monoclinic Cd3CoNi2Pt6 [C2/m] was studied in PBEsol+DMFT, where its calculated band gap Eg equals 0.0 eV. monoclinic Ag2S [C2/m] was studied in HSEsol, where its calculated band gap Eg equals 0.0 eV. Measurements on Ag2S (P21/c) find a band gap of 1.1 eV.